Simulation summary

Within HSE06, KLiCoCl4 (P21/m) is found to have a theoretical band gap E_g of 4.6 eV.